Calculations on [Pt(NO3)(OH)3(H2O)2] in water (octahedral, singlet, ligand bound by 1 O; ligand, in any protonation state: nitrate) with B3LYP-D4/C-PCM with no outer waters yield a bond distance R(Pt–O) to the ligand of 2.090 Å, a Pt–O(hydroxide) bond distance of 1.956 Å and a Pt–OH₂ distance of 2.112 Å.